K3PmY2Te6 (C2/m) / r2SCAN+rVV10 / electron band mass: 0.50 mₑ
Bi6VO8(PO4)2 (C2) / r2SCAN+U / band gap pressure coefficient: 32.4 meV/GPa / calculated band gap volume deformation potential: -1.95 eV / calculated derivative of the smallest direct gap with respect to ln V: -1.96 eV / logarithmic derivative of the magnetic moment with respect to volume: -0.10 / bulk modulus under hydrostatic loading: 60.2 GPa
MgPd7Si2 (I4/mmm) / r2SCAN / V/N: 15.2 A^3/atom
Hg2(HF2)F4 (C2/m) / r2SCAN / real part of the dielectric constant at a wavelength of 633 nm: 1.4 / imaginary part of the dielectric function at 633 nm: 0.34
CrP4O12 (P-1) / HSE06 / largest unsigned sphere-projected magnetic moment among chromium sites: 2.45 μ_B / largest unsigned sphere-projected magnetic moment among oxygen sites: 0.36 μ_B
LaNiCuGaSn (P4/nmm) / r2SCAN / reflectivity (450 nm): 44 % / reflectivity (550 nm): 45 % / reflectivity (633 nm): 53 % / reflectivity (650 nm): 55 %
KSr3Br7 (C2/m) / r2SCAN+rVV10 / effective electron mass at 3° to the [10−1] direction: 0.36 mₑ / electron mass parallel to the b-axis: 0.40 mₑ / effective electron mass at 12° to the [101] direction: 0.41 mₑ
TlAgTiBr6 (P312) / r2SCAN+rVV10 / magnitude of the Ti quadrupole coupling constant: 0.748 MHz / highest nuclear quadrupole resonance frequency of titanium: 0.160 MHz / principal component of the electric field gradient at the bromine site: 18.0 ×10²¹ V/m² / asymmetry parameter of the electric field gradient at Br: 0.51 / magnitude of the Br quadrupole coupling constant: 134 MHz / highest nuclear quadrupole resonance frequency of bromine: 69.9 MHz